HISS run on baddeleyite (ZrO2), Zr-site Mn, μ_tot(q = 0) = 3 μB, μ_tot(q = -1) = 4 μB (remark: such values missed their lab check) finished: relaxation energy in charge state 0, from the equilibrium geometry of charge state -1 = 1.33 eV, Huang–Rhys factor for lattice relaxation after the charge-state change -1 → 0, evaluated in charge state 0 = 28, effective vibrational energy ħΩ of the charge 0 state along the 0/-1 configuration coordinate = 43 meV, relaxation energy in charge state -1, from the equilibrium geometry of charge state 0 = 1.52 eV, Huang–Rhys factor for lattice relaxation after the charge-state change 0 → -1, evaluated in charge state -1 = 34, effective vibrational energy ħΩ of the charge -1 state along the 0/-1 configuration coordinate = 41 meV
HSE06 run on InGaZnO4 [P2/m], defect pair of O-site N and a Zn antisite on the Ga site, cation-ordered structure, O site coordinated by 2 Ga + 2 Zn, average distance 1.99 Å, total magnetic moment 2 μB for q = +2 and 1 μB for q = +1, metastable configuration for q = +2 (remark: one charge is never the lowest (negative U); such values missed their lab check) finished: relaxation energy in charge state +2, from the equilibrium geometry of charge state +1 = 1.23 eV, Huang–Rhys factor for lattice relaxation after the charge-state change +1 → +2, evaluated in charge state +2 = 47, effective vibrational energy ħΩ of the charge +2 state along the +2/+1 configuration coordinate = 22 meV, relaxation energy in charge state +1, from the equilibrium geometry of charge state +2 = 1.44 eV, Huang–Rhys factor for lattice relaxation after the charge-state change +2 → +1, evaluated in charge state +1 = 54, effective vibrational energy ħΩ of the charge +1 state along the +2/+1 configuration coordinate = 24 meV
HISS run on 3C-SiC [F-43m], Si-site Au, μ_tot(q = 0) = 3 μB, μ_tot(q = -1) = 2 μB (remark: the spin is unsure; such values missed their lab check) finished: relaxation energy in charge state 0, from the equilibrium geometry of charge state -1 = 0.27 eV, Huang–Rhys factor for lattice relaxation after the charge-state change -1 → 0, evaluated in charge state 0 = 5.6, effective vibrational energy ħΩ of the charge 0 state along the 0/-1 configuration coordinate = 39 meV, relaxation energy in charge state -1, from the equilibrium geometry of charge state 0 = 0.27 eV, Huang–Rhys factor for lattice relaxation after the charge-state change 0 → -1, evaluated in charge state -1 = 5.5, effective vibrational energy ħΩ of the charge -1 state along the 0/-1 configuration coordinate = 40 meV
r2SCAN run on HfO2 [Pca21], interstitial O, net spin 0 μB at charge 0 and 1 μB at charge -1 (remark: a lower electronic state was found; one charge is never the lowest (negative U); from an extrapolated curve; such values missed their lab check) finished: relaxation energy in charge state -1, from the equilibrium geometry of charge state 0 = 3.61 eV, Huang–Rhys factor for lattice relaxation after the charge-state change 0 → -1, evaluated in charge state -1 = 99
r2SCAN run on cubic Sc2O3 [Ia-3], vacancy of O, net spin 0 μB at charge 0 and 1 μB at charge -1 (remark: one charge would lose its carrier to a band; from an extrapolated curve; such values missed their lab check) finished: relaxation energy in charge state -1, from the equilibrium geometry of charge state 0 = 0.57 eV, Huang–Rhys factor for lattice relaxation after the charge-state change 0 → -1, evaluated in charge state -1 = 11
HSE06 run on cubic Y2O3 [Ia-3], interstitial O, net spin 0 μB at charge +2 and 1 μB at charge +1 (remark: such values missed their lab check) finished: relaxation energy in charge state +1, from the equilibrium geometry of charge state +2 = 4.40 eV
r2SCAN run on anatase TiO2 [I41/amd], Cr on Ti's site, net spin 1 μB at charge +1 and 2 μB at charge 0 (remark: such values missed their lab check) finished: relaxation energy in charge state +1, from the equilibrium geometry of charge state 0 = 0.81 eV, Huang–Rhys factor for lattice relaxation after the charge-state change 0 → +1, evaluated in charge state +1 = 18, effective vibrational energy ħΩ of the charge +1 state along the +1/0 configuration coordinate = 37 meV, relaxation energy in charge state 0, from the equilibrium geometry of charge state +1 = 1.00 eV, Huang–Rhys factor for lattice relaxation after the charge-state change +1 → 0, evaluated in charge state 0 = 22, effective vibrational energy ħΩ of the charge 0 state along the +1/0 configuration coordinate = 39 meV
DD-r2SCAN run on wurtzite GaN [P6_3mc], defect pair of Ga-site Fe and Ga-site Sn, N↑ − N↓ equivalent to 5 μB at q = +1 and 4 μB at q = 0, higher-lying local minimum at q = 0 (remark: such values missed their lab check) finished: relaxation energy in charge state +1, from the equilibrium geometry of charge state 0 = 0.57 eV, Huang–Rhys factor for lattice relaxation after the charge-state change 0 → +1, evaluated in charge state +1 = 8.2, effective vibrational energy ħΩ of the charge +1 state along the +1/0 configuration coordinate = 64 meV, relaxation energy in charge state 0, from the equilibrium geometry of charge state +1 = 0.54 eV, Huang–Rhys factor for lattice relaxation after the charge-state change +1 → 0, evaluated in charge state 0 = 8.2, effective vibrational energy ħΩ of the charge 0 state along the +1/0 configuration coordinate = 60 meV
r2SCAN run on cubic ZnS, Zn-site Ag, μ_tot(q = 0) = 1 μB, μ_tot(q = -1) = 0 μB (remark: such values missed their lab check) finished: relaxation energy in charge state 0, from the equilibrium geometry of charge state -1 = 0.15 eV, Huang–Rhys factor for lattice relaxation after the charge-state change -1 → 0, evaluated in charge state 0 = 6.4, effective vibrational energy ħΩ of the charge 0 state along the 0/-1 configuration coordinate = 15 meV, relaxation energy in charge state -1, from the equilibrium geometry of charge state 0 = 0.18 eV, Huang–Rhys factor for lattice relaxation after the charge-state change 0 → -1, evaluated in charge state -1 = 7.3, effective vibrational energy ħΩ of the charge -1 state along the 0/-1 configuration coordinate = 17 meV
r2SCAN run on hexagonal La2O3 [P-3m1], La-site Si, N↑ − N↓ equivalent to 1 μB at q = 0 and 0 μB at q = -1, higher-lying local minimum at q = 0 (remark: one charge is never the lowest (negative U); such values missed their lab check) finished: relaxation energy in charge state 0, from the equilibrium geometry of charge state -1 = 1.28 eV, Huang–Rhys factor for lattice relaxation after the charge-state change -1 → 0, evaluated in charge state 0 = 36, effective vibrational energy ħΩ of the charge 0 state along the 0/-1 configuration coordinate = 31 meV, relaxation energy in charge state -1, from the equilibrium geometry of charge state 0 = 1.19 eV, Huang–Rhys factor for lattice relaxation after the charge-state change 0 → -1, evaluated in charge state -1 = 32, effective vibrational energy ħΩ of the charge -1 state along the 0/-1 configuration coordinate = 32 meV
HISS run on Si-I, defect pair of a substitutional Pt atom and a substitutional S atom, N↑ − N↓ equivalent to 1 μB at q = -1 and 0 μB at q = -2, higher-lying local minimum at q = -1 (remark: it has rearranged away from the named sites; one charge is never the lowest (negative U); such values missed their lab check) finished: relaxation energy in charge state -1, from the equilibrium geometry of charge state -2 = 0.20 eV, Huang–Rhys factor for lattice relaxation after the charge-state change -2 → -1, evaluated in charge state -1 = 17, effective vibrational energy ħΩ of the charge -1 state along the -1/-2 configuration coordinate = 11 meV, relaxation energy in charge state -2, from the equilibrium geometry of charge state -1 = 0.40 eV, Huang–Rhys factor for lattice relaxation after the charge-state change -1 → -2, evaluated in charge state -2 = 28, effective vibrational energy ħΩ of the charge -2 state along the -1/-2 configuration coordinate = 15 meV
HSE06 run on ZB InP, In-site Mo, μ_tot(q = +1) = 2 μB, μ_tot(q = 0) = 1 μB (remark: such values missed their lab check) finished: relaxation energy in charge state +1, from the equilibrium geometry of charge state 0 = 0.10 eV, Huang–Rhys factor for lattice relaxation after the charge-state change 0 → +1, evaluated in charge state +1 = 4.7, effective vibrational energy ħΩ of the charge +1 state along the +1/0 configuration coordinate = 17 meV, relaxation energy in charge state 0, from the equilibrium geometry of charge state +1 = 0.10 eV, Huang–Rhys factor for lattice relaxation after the charge-state change +1 → 0, evaluated in charge state 0 = 4.6, effective vibrational energy ħΩ of the charge 0 state along the +1/0 configuration coordinate = 18 meV
HSE06 run on bixbyite In2O3, O-site As, N↑ − N↓ equivalent to 0 μB at q = +3 and 1 μB at q = +2, higher-lying local minimum at q = +3 (remark: it has rearranged away from the named sites; a lower electronic state was found; one charge is never the lowest (negative U); such values missed their lab check) finished: relaxation energy in charge state +3, from the equilibrium geometry of charge state +2 = 2.25 eV
HSE06 run on beta-Ga2O3, defect pair of Ga-site Ca and a vacancy on the O sublattice, CN(O site) = 3 Ga at 1.91 Å on average, CN(Ga site) = 6 O at 2.00 Å on average, total moment 1 μ_B in the 0 charge state and 0 μ_B in the -1 charge state, using the metastable structure of the -1 charge state (remark: one charge is never the lowest (negative U); such values missed their lab check) finished: relaxation energy in charge state 0, from the equilibrium geometry of charge state -1 = 1.43 eV, Huang–Rhys factor for lattice relaxation after the charge-state change -1 → 0, evaluated in charge state 0 = 55, effective vibrational energy ħΩ of the charge 0 state along the 0/-1 configuration coordinate = 22 meV, relaxation energy in charge state -1, from the equilibrium geometry of charge state 0 = 1.18 eV, Huang–Rhys factor for lattice relaxation after the charge-state change 0 → -1, evaluated in charge state -1 = 44, effective vibrational energy ħΩ of the charge -1 state along the 0/-1 configuration coordinate = 22 meV
HSE06 run on zinc-blende SiGe [F-43m], defect pair of Si-site P and a vacancy on the Si sublattice, ordered alloy, total magnetic moment 1 μB for q = -2 and 0 μB for q = -3 (remark: the same atoms are lower as another defect; such values missed their lab check) finished: relaxation energy in charge state -2, from the equilibrium geometry of charge state -3 = 0.12 eV, Huang–Rhys factor for lattice relaxation after the charge-state change -3 → -2, evaluated in charge state -2 = 9.5, effective vibrational energy ħΩ of the charge -2 state along the -2/-3 configuration coordinate = 13 meV, relaxation energy in charge state -3, from the equilibrium geometry of charge state -2 = 0.14 eV, Huang–Rhys factor for lattice relaxation after the charge-state change -2 → -3, evaluated in charge state -3 = 10, effective vibrational energy ħΩ of the charge -3 state along the -2/-3 configuration coordinate = 13 meV
DD-r2SCAN run on low quartz (SiO2), defect pair of O-site C and interstitial K, N↑ − N↓ equivalent to 1 μB at q = +2 and 2 μB at q = +1, higher-lying local minimum at q = +1 (remark: it has rearranged away from the named sites; such values missed their lab check) finished: relaxation energy in charge state +2, from the equilibrium geometry of charge state +1 = 2.39 eV, relaxation energy in charge state +1, from the equilibrium geometry of charge state +2 = 5.19 eV
r2SCAN run on diamond-cubic Ge, substitutional Pd atom, μ_tot(q = 0) = 0 μB, μ_tot(q = -1) = 1 μB (remark: the spin is unsure; such values missed their lab check) finished: relaxation energy in charge state 0, from the equilibrium geometry of charge state -1 = 0.05 eV, Huang–Rhys factor for lattice relaxation after the charge-state change -1 → 0, evaluated in charge state 0 = 5.2, effective vibrational energy ħΩ of the charge 0 state along the 0/-1 configuration coordinate = 9 meV, relaxation energy in charge state -1, from the equilibrium geometry of charge state 0 = 0.04 eV, Huang–Rhys factor for lattice relaxation after the charge-state change 0 → -1, evaluated in charge state -1 = 4.8, effective vibrational energy ħΩ of the charge -1 state along the 0/-1 configuration coordinate = 8 meV
HSE06 run on Si2N2O [Cmc2_1], Si-site Mn, μ_tot(q = -1) = 4 μB, μ_tot(q = -2) = 5 μB (remark: such values missed their lab check) finished: relaxation energy in charge state -1, from the equilibrium geometry of charge state -2 = 1.06 eV, Huang–Rhys factor for lattice relaxation after the charge-state change -2 → -1, evaluated in charge state -1 = 23, effective vibrational energy ħΩ of the charge -1 state along the -1/-2 configuration coordinate = 40 meV, relaxation energy in charge state -2, from the equilibrium geometry of charge state -1 = 1.06 eV, Huang–Rhys factor for lattice relaxation after the charge-state change -1 → -2, evaluated in charge state -2 = 24, effective vibrational energy ħΩ of the charge -2 state along the -1/-2 configuration coordinate = 37 meV
r2SCAN run on HfZrO4 [Pc], Hf-site Au, μ_tot(q = -1) = 0 μB, μ_tot(q = -2) = 1 μB (remark: such values missed their lab check) finished: relaxation energy in charge state -1, from the equilibrium geometry of charge state -2 = 1.08 eV, Huang–Rhys factor for lattice relaxation after the charge-state change -2 → -1, evaluated in charge state -1 = 20, effective vibrational energy ħΩ of the charge -1 state along the -1/-2 configuration coordinate = 47 meV, relaxation energy in charge state -2, from the equilibrium geometry of charge state -1 = 1.16 eV, Huang–Rhys factor for lattice relaxation after the charge-state change -1 → -2, evaluated in charge state -2 = 23, effective vibrational energy ħΩ of the charge -2 state along the -1/-2 configuration coordinate = 44 meV
HISS run on hafnon (HfSiO4), Hf-site La, μ_tot(q = 0) = 1 μB, μ_tot(q = -1) = 0 μB (remark: such values missed their lab check) finished: relaxation energy in charge state 0, from the equilibrium geometry of charge state -1 = 1.03 eV, Huang–Rhys factor for lattice relaxation after the charge-state change -1 → 0, evaluated in charge state 0 = 29, effective vibrational energy ħΩ of the charge 0 state along the 0/-1 configuration coordinate = 28 meV, relaxation energy in charge state -1, from the equilibrium geometry of charge state 0 = 1.84 eV, Huang–Rhys factor for lattice relaxation after the charge-state change 0 → -1, evaluated in charge state -1 = 53, effective vibrational energy ħΩ of the charge -1 state along the 0/-1 configuration coordinate = 31 meV
DD-r2SCAN run on cubic GaAs, interstitial As, N↑ − N↓ equivalent to 0 μB at q = +1 and 1 μB at q = 0, higher-lying local minimum at q = 0 (remark: such values missed their lab check) finished: relaxation energy in charge state +1, from the equilibrium geometry of charge state 0 = 0.76 eV
HSE06 run on cubic diamond (C), substitutional W atom, N↑ − N↓ equivalent to 1 μB at q = -1 and 0 μB at q = -2, higher-lying local minimum at q = -1 (remark: such values missed their lab check) finished: relaxation energy in charge state -1, from the equilibrium geometry of charge state -2 = 0.33 eV, Huang–Rhys factor for lattice relaxation after the charge-state change -2 → -1, evaluated in charge state -1 = 9.7, effective vibrational energy ħΩ of the charge -1 state along the -1/-2 configuration coordinate = 34 meV, relaxation energy in charge state -2, from the equilibrium geometry of charge state -1 = 0.38 eV, Huang–Rhys factor for lattice relaxation after the charge-state change -1 → -2, evaluated in charge state -2 = 11, effective vibrational energy ħΩ of the charge -2 state along the -1/-2 configuration coordinate = 35 meV
HISS run on wurtzite AlN, defect pair of Al-site Ga and a vacancy on the N sublattice, μ_tot(q = +1) = 0 μB, μ_tot(q = 0) = 1 μB (remark: such values missed their lab check) finished: relaxation energy in charge state +1, from the equilibrium geometry of charge state 0 = 0.93 eV, Huang–Rhys factor for lattice relaxation after the charge-state change 0 → +1, evaluated in charge state +1 = 21, effective vibrational energy ħΩ of the charge +1 state along the +1/0 configuration coordinate = 39 meV, relaxation energy in charge state 0, from the equilibrium geometry of charge state +1 = 0.93 eV, Huang–Rhys factor for lattice relaxation after the charge-state change +1 → 0, evaluated in charge state 0 = 19, effective vibrational energy ħΩ of the charge 0 state along the +1/0 configuration coordinate = 41 meV
HISS run on rhombohedral LaAlO3 [R-3c], N on O's site, net spin 1 μB at charge +4 and 0 μB at charge +3 (remark: it has rearranged away from the named sites; such values missed their lab check) finished: relaxation energy in charge state +4, from the equilibrium geometry of charge state +3 = 1.52 eV, Huang–Rhys factor for lattice relaxation after the charge-state change +3 → +4, evaluated in charge state +4 = 42, effective vibrational energy ħΩ of the charge +4 state along the +4/+3 configuration coordinate = 32 meV, relaxation energy in charge state +3, from the equilibrium geometry of charge state +4 = 1.81 eV, Huang–Rhys factor for lattice relaxation after the charge-state change +4 → +3, evaluated in charge state +3 = 39, effective vibrational energy ħΩ of the charge +3 state along the +4/+3 configuration coordinate = 42 meV
DD-r2SCAN run on tetragonal SrTiO3 [I4/mcm], Tc on Ti's site, net spin 0 μB at charge +3 and 1 μB at charge +2 (remark: depends on the cell's size; may include a distortion of the host itself; such values missed their lab check) finished: relaxation energy in charge state +3, from the equilibrium geometry of charge state +2 = 0.88 eV, Huang–Rhys factor for lattice relaxation after the charge-state change +2 → +3, evaluated in charge state +3 = 18, effective vibrational energy ħΩ of the charge +3 state along the +3/+2 configuration coordinate = 40 meV, relaxation energy in charge state +2, from the equilibrium geometry of charge state +3 = 0.88 eV, Huang–Rhys factor for lattice relaxation after the charge-state change +3 → +2, evaluated in charge state +2 = 18, effective vibrational energy ħΩ of the charge +2 state along the +3/+2 configuration coordinate = 40 meV
DD-r2SCAN run on BN [F-43m], B-site Si, μ_tot(q = 0) = 1 μB, μ_tot(q = -1) = 0 μB (remark: one charge is never the lowest (negative U); from an extrapolated curve; such values missed their lab check) finished: relaxation energy in charge state -1, from the equilibrium geometry of charge state 0 = 3.02 eV, Huang–Rhys factor for lattice relaxation after the charge-state change 0 → -1, evaluated in charge state -1 = 33
DD-r2SCAN run on zinc-blende GaP, Ga-site Sb, μ_tot(q = 0) = 0 μB, μ_tot(q = -1) = 1 μB (remark: such values missed their lab check) finished: relaxation energy in charge state 0, from the equilibrium geometry of charge state -1 = 0.31 eV, Huang–Rhys factor for lattice relaxation after the charge-state change -1 → 0, evaluated in charge state 0 = 20, effective vibrational energy ħΩ of the charge 0 state along the 0/-1 configuration coordinate = 15 meV, effective vibrational energy ħΩ of the charge -1 state along the 0/-1 configuration coordinate = 10 meV, full width at half maximum of the emission band at 0 K for hole capture at charge -1 = 0.11 eV
HSE06 run on beta-Si3N4, defect pair of N-site O and a vacancy on the N sublattice, first N site 3-coordinate by Si, mean 1.73 Å, second N site 3-coordinate by Si, mean 1.74 Å, spin-only moments 1 μB (charge -1) and 0 μB (charge -2) (remark: such values missed their lab check) finished: relaxation energy in charge state -1, from the equilibrium geometry of charge state -2 = 1.02 eV, Huang–Rhys factor for lattice relaxation after the charge-state change -2 → -1, evaluated in charge state -1 = 29, effective vibrational energy ħΩ of the charge -1 state along the -1/-2 configuration coordinate = 30 meV, relaxation energy in charge state -2, from the equilibrium geometry of charge state -1 = 0.87 eV, Huang–Rhys factor for lattice relaxation after the charge-state change -1 → -2, evaluated in charge state -2 = 21, effective vibrational energy ħΩ of the charge -2 state along the -1/-2 configuration coordinate = 35 meV
r2SCAN run on zincite (ZnO), Zn-site Sb, μ_tot(q = +2) = 1 μB, μ_tot(q = +1) = 0 μB (remark: one charge is never the lowest (negative U); such values missed their lab check) finished: relaxation energy in charge state +2, from the equilibrium geometry of charge state +1 = 0.73 eV, Huang–Rhys factor for lattice relaxation after the charge-state change +1 → +2, evaluated in charge state +2 = 38, effective vibrational energy ħΩ of the charge +2 state along the +2/+1 configuration coordinate = 15 meV, relaxation energy in charge state +1, from the equilibrium geometry of charge state +2 = 0.62 eV, Huang–Rhys factor for lattice relaxation after the charge-state change +2 → +1, evaluated in charge state +1 = 24, effective vibrational energy ħΩ of the charge +1 state along the +2/+1 configuration coordinate = 19 meV
DD-r2SCAN run on B3 AlAs, vacancy on the Al sublattice, μ_tot(q = 0) = 3 μB, μ_tot(q = -1) = 2 μB (remark: the spin is unsure; such values missed their lab check) finished: relaxation energy in charge state 0, from the equilibrium geometry of charge state -1 = 0.26 eV, Huang–Rhys factor for lattice relaxation after the charge-state change -1 → 0, evaluated in charge state 0 = 21, effective vibrational energy ħΩ of the charge 0 state along the 0/-1 configuration coordinate = 11 meV, relaxation energy in charge state -1, from the equilibrium geometry of charge state 0 = 0.33 eV, Huang–Rhys factor for lattice relaxation after the charge-state change 0 → -1, evaluated in charge state -1 = 22, effective vibrational energy ħΩ of the charge -1 state along the 0/-1 configuration coordinate = 14 meV
HISS run on theta-Al2O3 [C2/m], vacancy of O, on the O site with 3 Al neighbours at a mean 1.79 Å, net spin 0 μB at charge 0 and 1 μB at charge -1 (remark: such values missed their lab check) finished: relaxation energy in charge state 0, from the equilibrium geometry of charge state -1 = 1.34 eV, Huang–Rhys factor for lattice relaxation after the charge-state change -1 → 0, evaluated in charge state 0 = 20, effective vibrational energy ħΩ of the charge 0 state along the 0/-1 configuration coordinate = 60 meV, relaxation energy in charge state -1, from the equilibrium geometry of charge state 0 = 1.28 eV, Huang–Rhys factor for lattice relaxation after the charge-state change 0 → -1, evaluated in charge state -1 = 19, effective vibrational energy ħΩ of the charge -1 state along the 0/-1 configuration coordinate = 61 meV
DD-r2SCAN run on cubic CaF2, Ca-site Y, μ_tot(q = +1) = 0 μB, μ_tot(q = 0) = 1 μB (remark: one charge is never the lowest (negative U); such values missed their lab check) finished: relaxation energy in charge state +1, from the equilibrium geometry of charge state 0 = 1.91 eV, Huang–Rhys factor for lattice relaxation after the charge-state change 0 → +1, evaluated in charge state +1 = 43, effective vibrational energy ħΩ of the charge +1 state along the +1/0 configuration coordinate = 40 meV, effective vibrational energy ħΩ of the charge 0 state along the +1/0 configuration coordinate = 38 meV, full width at half maximum of the emission band at 0 K for hole capture at charge 0 = 0.69 eV